First-principles data

compound & space group & theory & remark & log10 of the free hole concentration in cm⁻³ at 700 K \\
\hline
In2Ge2O7 & Fd-3m & py-sc-fermi, on r2SCAN's energies with HSE06's band edges & perhaps far too low & 4.6 \\